1. the reaction CH3CH2OH* → CH3CH2O* + H* on Ru(0001) precovered with 1.9 (Cp) per nm², 1.59 nm² cell: RPBE//rev-vdW-DF2 (remark: any barrier to entering the layer is left out) transition-state energy relative to the gas-phase reactant 0.89 eV
2. the reaction Mo(CH2CHCH2)Cp(CO)2* → Mo(CH2CHCH)Cp(CO)2* + H* on Mo(110) precovered with 1.7 CH2CHCH2 per nm², 1.75 nm² cell: r²SCAN+rVV10//rev-vdW-DF2 (remark: the same calculation in rev-vdW-DF2 missed its lab check on clean surfaces' barriers) transition-state energy relative to the gas-phase reactant -4.81 eV, TS energy shift, covered minus clean surface, gas-referenced 0.03 eV